DFT results

Task: estimate the HSE06 (relaxed in HSE06) result for interstitial H in amorphous In-Sn-Zn-O with an In:Sn:Zn atomic ratio of 1:1:1 (averaged over sites, Fermi level at E$_C$, chemical potential from ½H$_2$) (remark: a learned potential made the glass; not checked against measurements).
Answer: charged-state formation energy (q = +1) -0.98 eV and defect formation energy for q = -1, with only the hydride counted at q = -1 1.40 eV

Task: estimate the rev-vdW-DF2 result for CHC(O)CCO adsorbed on Ir(100) (remark: this method missed its lab check).
Answer: formation energy referenced to gas-phase CH$_4$, H$_2$O and H$_2$ 4.84 eV

Task: estimate the rev-vdW-DF2 result for CH$_2$ on CH$_2$CHCH$_2$-precovered Ru(0001) (2.9 CH$_2$CHCH$_2$/nm²) (A = 1.02 nm²) (remark: this method missed its lab check on clean surfaces).
Answer: formation energy ΔE$_f$ with respect to gaseous CH$_4$ and H$_2$ 0.49 eV and ΔE$_{ads}$ relative to the clean surface (positive = weaker adsorption) 0.08 eV

Q: What does r2SCAN+rVV10//rev-vdW-DF2 give for Mo(C6H6) adsorbed on Mo(321) precovered with 16.2 O per nm² (1.11 nm² cell) (remark: the same calculation in rev-vdW-DF2 missed its lab check on clean surfaces; an adsorbed state may be short-lived)?
A: The E$_{form}$ (ref. Mo(s), CH$_4$(g), H$_2$(g)) is 5.54 eV.

Task: estimate the RPBE//rev-vdW-DF2 result for CH3CCHCCH3 adsorbed on Al/Cu-terminated θ-CuAl2(101) (remark: the same calculation in rev-vdW-DF2 missed its lab check; the surface itself rearranges).
Answer: formation energy ΔE$_f$ with respect to gaseous CH$_4$ and H$_2$ 6.39 eV

Task: estimate the DD-PBE0 result for a substitutional fluorine impurity (F_O) in amorphous InGaZnO$_4$ prepared by melt quenching at 3 K/ps (averaged over sites, E$_F$ = CBM, ½F$_2$ and ½O$_2$ references) (remark: a learned potential made the glass; not checked against measurements; some sites trap no further electrons).
Answer: charged-state formation energy (q = +1) -0.37 eV

Task: estimate the r2SCAN+rVV10//rev-vdW-DF2 result for cyclo[C(CH)CCHCHCH] adsorbed on Si-terminated PtSi(011) (axes b < a < c) precovered with 15.8 Si per nm² (A = 1.58 nm²) (remark: the same calculation in rev-vdW-DF2 missed its lab check on clean surfaces; the surface itself rearranges; the search may have missed a lower arrangement of the layer).
Answer: formation energy ΔE$_f$ with respect to gaseous CH$_4$ and H$_2$ 7.75 eV and ΔE$_{ads}$ relative to the clean surface (positive = weaker adsorption) 0.40 eV

Q: What does r²SCAN give for interstitial O near the interface of SiO2 on Si0.5Ge0.5(001) strained to Si (0.4 Å into the Si0.5Ge0.5 from interface 1, bonded to 1 Ge + 1 Si at charge 0, Fermi level at the VBM of Si0.5Ge0.5, against O2 molecules) (remark: one site in one model; includes a wider rearrangement of the stack; not checked against measurements)?
A: The ΔH$_f$ (q = 0) is -2.92 eV.

Q: What does optB88-vdW//rev-vdW-DF2 give for SiH$_3$SiH$_2$SiH$_2$* on Co–Si-terminated CoSi(100) with 1.9 preadsorbed Cp groups per nm² (A = 1.56 nm²) (remark: the same calculation in rev-vdW-DF2 missed its lab check on clean surfaces; an adsorbate has partly split)?
A: The formation energy ΔE$_f$ with respect to gaseous SiH$_4$ and H$_2$ is -2.69 eV.

Q: What does RPBE//rev-vdW-DF2 give for the CH$_2$CHCO adsorbate on Ni(111) (remark: the same calculation in rev-vdW-DF2 missed its lab check)?
A: The formation energy referenced to gas-phase CH$_4$, H$_2$O and H$_2$ is 4.79 eV.

Q: What does r²SCAN give for Cl on O's site in amorphous In-Ga-Zn oxide (In:Ga:Zn = 3:2:1) (at an O site originally bonded to Ga at 1.86 Å, Ga at 1.95 Å, In at 2.15 Å, Fermi level at the conduction band minimum, against ½Cl2 and ½O2) (remark: a learned potential made the glass; not checked against measurements; one site in one model; includes a lasting rearrangement of the glass)?
A: The charged-state formation energy (q = +1) is 0.82 eV.

Task: estimate the r²SCAN result for an As vacancy near the pseudomorphic In$_{0.5}$Al$_{0.5}$As/In$_{0.5}$Ga$_{0.5}$As(001) interface (6.6 Å into the In0.5Ga0.5As from interface 1, at a site bonded to 2 Ga + 2 In, Fermi level at the VBM of In0.5Ga0.5As, against grey As) (remark: one site in one model; not checked against measurements).
Answer: ΔH$_f$ (q = +3) 3.30 eV, ΔH$_f$ (q = +1) 2.26 eV, ΔH$_f$ (q = 0) 2.77 eV and ΔH$_f$ (q = -2) 4.10 eV

Task: estimate the r²SCAN result for V_O near the m-ZrO$_2$(001)/a-SiO$_2$ interface (6.2 Å into the amorphous SiO2 from interface 2, at a site bonded to 2 Si, Fermi level at the VBM of monoclinic ZrO2, against O2 molecules) (remark: one site in one model; includes a wider rearrangement of the stack; not converged with the cell's size; not checked against measurements).
Answer: ΔH$_f$ (q = +2) 1.73 eV

Q: What does r2SCAN+rVV10//rev-vdW-DF2 give for cyclo[CH2CH2CHCHCH] adsorbed on Al-terminated Ni2Al3(10-11) (remark: the same calculation in rev-vdW-DF2 missed its lab check)?
A: The formation energy ΔE$_f$ with respect to gaseous CH$_4$ and H$_2$ is 4.19 eV.

Q: What does rev-vdW-DF2 give for SiCl adsorbed at 15.3 Si nm⁻² precoverage on the Ni-terminated δ-Ni$_2$Si(100) surface (axes b<a<c) (A = 1.05 nm²) (remark: this method missed its lab check on clean surfaces; the surface itself rearranges)?
A: The formation energy referenced to gas-phase SiH$_4$, HCl and H$_2$ is -1.11 eV and the ΔE$_{ads}$ relative to the clean surface (positive = weaker adsorption) is 0.64 eV.

Task: estimate the optB88-vdW//rev-vdW-DF2 result for adsorbed SiHI$_2$ on Si-terminated Mo$_3$Si(110) carrying 17.7 pre-adsorbed Mo per nm² (A = 1.35 nm²) (remark: the same calculation in rev-vdW-DF2 missed its lab check on clean surfaces; an adsorbed state may be short-lived).
Answer: formation energy referenced to gas-phase HI, SiH$_4$ and H$_2$ -4.68 eV

Q: What does optB88-vdW//rev-vdW-DF2 give for an adsorbed H atom on the mixed Al–Rh termination of RhAl(110) in the presence of preadsorbed Cl (5.9 atoms nm⁻²) (A = 1.01 nm²) (remark: the same calculation in rev-vdW-DF2 missed its lab check on clean surfaces)?
A: The formation energy w.r.t. H$_2$ gas is -0.25 eV and the ΔE$_{ads}$ relative to the clean surface (positive = weaker adsorption) is 0.18 eV.

Q: What does rev-vdW-DF2 give for cyclo[CH(SiI)CHCHCHCH] ring on Si-terminated C49-TiSi$_2$(021) with lattice constants a < c < b (remark: this method missed its lab check; some starts fell apart, so it may be short-lived)?
A: The formation energy ΔE$_f$ with respect to gaseous HI, SiH$_4$, CH$_4$ and H$_2$ is 3.71 eV.

Task: estimate the HISS result for O-vacancy defect near the interface of an amorphous La$_2$O$_3$ film on amorphous HfO$_2$ (site with 3 Hf and 1 La neighbors in amorphous HfO$_2$, 1.2 Å away from interface 2, electron chemical potential at the a-La$_2$O$_3$ VBM, with respect to O$_2$ molecules) (remark: one site in one model; a lower structure may be missing; not checked against measurements).
Answer: ΔH$_f$ (q = +2) -2.42 eV

Q: What does r²SCAN give for a Ga vacancy near the interface of SiO2 on the polar faces of Al0.25Ga0.75N (3.9 Å into the Al0.25Ga0.75N from interface 2, the N face, (000-1), of Al0.25Ga0.75N against SiO2, at a site bonded to 4 N, Fermi level at the VBM of Al0.25Ga0.75N, against α-Ga) (remark: one site in one model; not checked against measurements)?
A: The ΔH$_f$ (q = 0) is 7.42 eV and the ΔH$_f$ (q = -1) is 8.44 eV.

Task: estimate the optB88-vdW//rev-vdW-DF2 result for cyclo[CCCHCHCHCH]/Mo$_5$Si$_3$(110) adsorption system (Si-terminated surface) (remark: the same calculation in rev-vdW-DF2 missed its lab check).
Answer: formation energy ΔE$_f$ with respect to gaseous CH$_4$ and H$_2$ 5.97 eV

Task: estimate the r²SCAN result for O_i near the SiO$_2$/Si$_{0.75}$Ge$_{0.25}$(110) interface, Si$_{0.75}$Ge$_{0.25}$ strained to Si (1.8 Å into the Si0.75Ge0.25 from interface 1, bonded to 2 Si at charge 0, bonded to 2 Si at charge -2, Fermi level at the VBM of Si0.75Ge0.25, against O2 molecules) (remark: one site in one model; not checked against measurements).
Answer: ΔH$_f$ (q = 0) -3.19 eV, ΔH$_f$ (q = -1) -0.99 eV and ΔH$_f$ (q = -2) 0.05 eV

Q: What does HISS give for O-vacancy defect near the interface of an amorphous La$_2$O$_3$ film on amorphous SiO$_2$ (in a-La$_2$O$_3$ 1.8 Å from interface 1, at a site bound to 4 La, Fermi energy at the a-La$_2$O$_3$ valence-band edge, against the isolated O$_2$ molecule) (remark: one site in one model; a nearby site is lower; a lower state of another sort isn't counted; not checked against measurements)?
A: The ΔH$_f$ (q = +1) is 1.96 eV.

Q: What does RPBE//rev-vdW-DF2 give for RhF(ads) on Zn-precovered Rh(111) with an Zn areal density of 11.9 × 10^14 cm⁻² (A = 1.01 nm²) (remark: the same calculation in rev-vdW-DF2 missed its lab check on clean surfaces)?
A: The E$_{form}$ (ref. Rh(s), HF(g), H$_2$(g)) is -0.24 eV and the ΔE$_{ads}$ relative to the clean surface (positive = weaker adsorption) is -1.25 eV.

Task: estimate the RPBE//rev-vdW-DF2 result for CH$_2$C(CH$_2$)N adsorbed on the Hf/N-terminated HfN(100) surface (remark: the same calculation in rev-vdW-DF2 missed its lab check).
Answer: formation energy referenced to gas-phase CH$_4$, NH$_3$ and H$_2$ 3.36 eV

Task: estimate the HSE result for oxygen at an interstitial site near the junction of orthorhombic-phase Hf$_{0.5}$Zr$_{0.5}$O$_2$(100) and amorphous SiO$_2$ (4.4 Å into the amorphous SiO2 from interface 1, bonded to 2 Si at charge 0, bonded to 2 Si at charge -2, Fermi level at the VBM of orthorhombic Hf0.5Zr0.5O2, against O2 molecules) (remark: one site in one model; the defect moves or rebonds away from this site; not checked against measurements).
Answer: ΔH$_f$ (q = 0) 1.09 eV and ΔH$_f$ (q = -1) 4.12 eV

Q: What does HISS give for C at an interstitial site near the interface of nitrided SiO$_2$ on 4H-SiC(11$\bar{2}$0) (0.9 Å into the 4H-SiC from interface 2, bonded to 1 O at charge +2, bonded to 1 N + 3 Si at charge -2, Fermi level at the VBM of 4H-SiC, against graphite) (remark: one site in one model; includes a wider rearrangement of the stack; not checked against measurements)?
A: The ΔH$_f$ (q = -2) is 11.93 eV.

Task: estimate the r2SCAN+rVV10//rev-vdW-DF2 result for Ru(CH$_3$C(CH$_2$)CH$_3$)Cl$_3$ adsorbed on RuAl(110) terminated by both Al and Ru atoms (remark: the same calculation in rev-vdW-DF2 missed its lab check; the slab's lower magnetic state isn't used).
Answer: formation energy referenced to solid Ru and gas-phase CH$_4$, HCl and H$_2$ -0.52 eV

Q: What does HSE give for an N vacancy near the interface of Si$_3$N$_4$ on the polar faces of GaN (3.7 Å inside the a-Si$_3$N$_4$ layer, measured from interface 2 with the N-face (000$\bar{1}$) of GaN, site bonded to 3 Si atoms, with the Fermi level at the GaN VBM and the N$_2$ molecule as the chemical-potential reference) (remark: one site in one model; not checked against measurements)?
A: The ΔH$_f$ (q = +1) is 0.21 eV.

Q: What does r²SCAN give for interstitial oxygen near the Si(001)/SiO$_2$ interface (model 2) (2.4 Å into the Si from interface 1, bonded to 2 Si at charge 0, Fermi level at the VBM of Si, against O2 molecules) (remark: one site in one model; not checked against measurements)?
A: The ΔH$_f$ (q = 0) is -3.04 eV.

Task: estimate the PBEsol on r2SCAN geometries result for a neutral Si vacancy in NiSi2 (Fm-3m) (rich limits set by the pure elements or spontaneous vacancies, ignoring other compounds) (remark: not checked against measurements).
Answer: formation energy under Ni-rich conditions 0.03 eV and formation energy under Si-rich conditions 0.71 eV

Task: estimate the HSE result for an As vacancy near the pseudomorphic In$_{0.5}$Ga$_{0.5}$As/InP(001) interface (3.7 Å into the In0.5Ga0.5As from interface 1, at a site bonded to 2 Ga + 2 In, Fermi level at the VBM of In0.5Ga0.5As, against grey As) (remark: one site in one model; not converged with the cell's size; not checked against measurements).
Answer: ΔH$_f$ (q = -1) 3.61 eV